Computed values

## tetragonal Ru3GeSi2 (#123)
r²SCAN results
density of states within about 0.4 eV of the Fermi level: 0.148 states/eV per atom

## D019 Fe3Sn (#194), Mg_{Sn} defect, substitution level 1/6
PBEsol+DMFT results
largest lasting moment of a d shell in the paramagnet: 1.997 μB
largest instantaneous moment of a d shell: 2.432 μB

## tetragonal MgRuAs (#129), Vac_{Ru}^{×} defect, periodic cell with 24 atoms
HISS results
density of states within about 0.4 eV of the Fermi level: 0.350 states/eV per atom

## hexagonal ZnTe (#181), Pb_{Zn} defect, substitution level 1/12
HSE results
calculated widest gap near the Fermi level: 1.083 eV
calculated gap between filled and empty levels: 1.083 eV
lab value: undoped ZnTe (F-43m): band gap 2.28 eV (298 K)

## tetragonal Cs2AuMnBr6 (100) (#139), slab thickness = 3.9 Å
HSE results
mean distance to the nearest neighbour: 2.673 Å
distance between the film's outermost nuclei: 3.440 Å
shortest distance between two atoms: 2.394 Å

## rhombohedral FeCuO3 (#148)
r2SCAN+rVV10 results
remark: not the ground state
net magnetic moment: 0.6 μB/atom

## tetragonal Ca3Pd2 (100) (#127), slab thickness = 15.4 Å
GGA-PBEsol results
work function: 3.0 eV

## tetragonal Pd2MnTe4 (#141)
LDA results
density of states within about 0.4 eV of the Fermi level: 0.663 states/eV per atom
spin polarisation near the Fermi level: -12.62 %
largest spin moment on one atom: 2.567 μB

## trigonal V6Ge2P (#157), Va_{Ge}^{×} defect, supercell size: 27 atoms, reference: pure elements
r²SCAN results
formation energy: 2.4 eV

## cubic NdRu4Sb12 (#204), Pd_{Ru} defect, Pd doping level: 25%
HSE results
density of states within about 0.4 eV of the Fermi level: 0.109 states/eV per atom
spin polarisation near the Fermi level: 50.59 %
net spin moment of the cell: 3.998 μB
largest spin moment on one atom: 3.855 μB

## alpha-CaB2H8 (#70), Vac_{H}^{×} defect (site 1 of 2), periodic cell with 44 atoms
PBEsol+SOC results
net spin moment of the cell: 1 μB
largest spin moment on one atom: 0.308 μB
largest orbital moment on one atom, in size: 0.000 μB

## GeRhTe3 (R-3), sheet, 3 layers
r²SCAN results
calculated smallest direct gap: 0.904 eV